Simulation summary

- amorphous HfO2 with 6.7 OH/nm², reaction O-[C3H9Si]* + ZrCl4 → O-ZrCl3* + [C3H9Si]Cl at a full inhibitor layer of (dimethylamino)trimethylsilane (bound by SiMe3(NMe2) + H* → SiC3H9* + C2H7N; 2.5 per nm²), 1.19 nm² cell: ωB97M-V//r²SCAN+rVV10 (remark: not checked against measurements; one patch of a glass that a learned potential made) E_TS relative to the separated reactants -0.39 eV, E_a from the adsorbed state 1.16 eV, ΔE_r for forming the adsorbed products from the non-interacting reactants -1.58 eV, net reaction energy with reactants and products at infinite separation -1.10 eV
- Ru (0001), bare, reaction Hf(MeCp)2Me2 → C14H19Hf* + H* (by C-H scission; Hf(MeCp)2Me2 = dimethylbis(methylcyclopentadienyl)hafnium) at a full inhibitor layer of butanethiol (bound by BuSH → C4H9S* + ½ H2; 5.7 per nm²), less one molecule per cell,, 1.57 nm² cell: rev-vdW-DF2//r²SCAN+rVV10 (remark: not checked against measurements) E_TS relative to the separated reactants 1.65 eV, E_a from the adsorbed state 2.28 eV, increase in TS energy caused by the inhibitor, relative to the uninhibited surface, each at its best site 3.75 eV, ΔE_r for forming the adsorbed products from the non-interacting reactants 0.86 eV
- adsorbate-free (111) surface of CoSi2 whose outermost trilayer is Si-Co-Si, reaction MoF6 → MoF5* + F*, 1.10 nm² cell: RPBE//r²SCAN+rVV10 (remark: r2SCAN+rVV10 missed its lab check on barriers; a higher saddle may lie on the way; a lower path may exist; a structure isn't fully relaxed; other bonds change too; the saddle covers only part of the step; the saddle may be that of another motion) E_TS relative to the separated reactants -0.54 eV
- Si3N4 (amorphous, 4.3 F and 4.3 NH per nm² of surface), reaction Mo(PhEt)2 → Mo(PhEt)* + PhEt (Mo(PhEt)2 = bis(ethylbenzene)molybdenum), 1.16 nm² cell: r²SCAN+rVV10 (remark: this method missed its lab check on barriers; a lower path may exist; a structure isn't fully relaxed; from a constrained structure, not a true saddle; its edge-sharing tetrahedra may be unusually reactive; one patch of a glass that a learned potential made; the slab has a lower form) E_TS relative to the separated reactants 1.02 eV
- bare amorphous Al2O3, reaction [C6H5N]H* + Ru(EtCp)2 → [C6H5N]Ru(EtCp)* + EtCpH (Ru(EtCp)2 = bis(ethylcyclopentadienyl)ruthenium) at a full inhibitor layer of aniline (bound by aniline → C6H6N* + H*; 2.7 per nm²), 1.11 nm² cell: optB88-vdW//r²SCAN+rVV10 (remark: not checked against measurements; an unconfirmed saddle; one patch of a glass that a learned potential made) E_TS relative to the separated reactants 2.14 eV, E_a from the adsorbed state 3.79 eV
- bare W(110), reaction Hf(NMe2)4 → C8H23HfN4* + H* (by C-H scission; Hf(NMe2)4 = tetrakis(dimethylamido)hafnium) at a full inhibitor layer of pentanenitrile (bound by BuCN → C5H8N* + ½ H2; 2.7 per nm²), less one molecule per cell,, 1.48 nm² cell: rev-vdW-DF2//r²SCAN+rVV10 (remark: not checked against measurements; an unconfirmed saddle) E_TS relative to the separated reactants -0.34 eV, increase in TS energy caused by the inhibitor, relative to the uninhibited surface, each at its best site 2.70 eV
- pristine TiN(100), reaction [C2H5O]* + Mo(cht)(CO)3 → [C2H5O]Mo(cht)(CO)2* + CO (Mo(cht)(CO)3 = tricarbonyl(cycloheptatriene)molybdenum) at a full inhibitor layer of ethanol (bound by EtOH → C2H5O* + ½ H2; 6.7 per nm²), 1.78 nm² cell: rev-vdW-DF2//r²SCAN+rVV10 (remark: not checked against measurements; from a constrained structure, not a true saddle) E_TS relative to the separated reactants 4.63 eV
- Mo native oxide, modeled as a-MoO3 with 4.1 OH/nm², reaction O-H* + Ru(EtCp)2 → O-Ru(EtCp)* + EtCpH (Ru(EtCp)2 = bis(ethylcyclopentadienyl)ruthenium) at a full inhibitor layer of (dimethylamino)trimethylsilane (bound by SiMe3(NMe2) + H* → SiC3H9* + C2H7N; 2.7 per nm²), less one molecule per cell,, 1.46 nm² cell: rev-vdW-DF2//r²SCAN+rVV10 (remark: not checked against measurements; a lower path may exist; from a constrained structure, not a true saddle; one patch of a glass that a learned potential made) E_TS relative to the separated reactants 1.33 eV, E_a from the adsorbed state 2.40 eV, increase in TS energy caused by the inhibitor, relative to the uninhibited surface, each at its best site 1.31 eV
- disordered RuO2 layer on Ru(0001), with 3.8 OH per nm² (a model of ruthenium's native oxide), reaction O-H* + Ru(EtCp)2 → O-Ru(EtCp)* + EtCpH (Ru(EtCp)2 = bis(ethylcyclopentadienyl)ruthenium) at a full inhibitor layer of pyridine (bound by pyridine → pyridine*; 1.9 per nm²), 1.57 nm² cell: r²SCAN+rVV10 (remark: not checked against measurements; an unconfirmed saddle; one patch of a glass that a learned potential made; the reference layer relaxed to a lower form) E_TS relative to the separated reactants 0.64 eV, E_a from the adsorbed state 1.81 eV, increase in TS energy caused by the inhibitor, relative to the uninhibited surface, each at its best site 0.36 eV
- amorphous SiO2 with 4.1 OH/nm², reaction O-H* + Ru(tmm)(CO)3 → O-Ru(CO)3(tmm·H)* (Ru(tmm)(CO)3 = tricarbonyl(trimethylenemethane)ruthenium) at a full inhibitor layer of octylphosphonic acid (bound by OctPO3H2 + OH* → PC8H18O3* + H2O; 4.1 per nm²), less one molecule per cell,, 1.45 nm² cell: r²SCAN+rVV10 (remark: not checked against measurements; an unconfirmed saddle; one patch of a glass that a learned potential made; the reference layer relaxed to a lower form; the slab has a lower form) E_TS relative to the separated reactants 1.42 eV, E_a from the adsorbed state 1.98 eV, increase in TS energy caused by the inhibitor, relative to the uninhibited surface, each at its best site 1.26 eV
- Cu (111), bare, reaction Ru(EtCp)(dmpd) → Ru(dmpd)* + EtCp* (Ru(EtCp)(dmpd) = (2,4-dimethylpentadienyl)(ethylcyclopentadienyl)ruthenium) at a full inhibitor layer of butanethiol (bound by BuSH → C4H9S* + ½ H2; 6.1 per nm²), less one molecule per cell,, 1.48 nm² cell: rev-vdW-DF2//r²SCAN+rVV10 (remark: not checked against measurements; a surface atom is drawn up, over an unknown barrier; from a constrained structure, not a true saddle; its electronic state is in doubt) E_TS relative to the separated reactants 3.82 eV, E_a from the adsorbed state 4.36 eV, increase in TS energy caused by the inhibitor, relative to the uninhibited surface, each at its best site 3.32 eV
- NH2- and H-passivated Si(100)-(2×1) with one of each on every dimer and the NH2 groups lined up on a single side of the row, reaction Si-H* + MoOCl4 → Si-Cl* + MoHOCl3, 1.18 nm² cell: HSE06-D3(BJ)//r²SCAN+rVV10 (remark: r2SCAN+rVV10 missed its lab check on barriers; its electronic state is in doubt) E_TS relative to the separated reactants -0.71 eV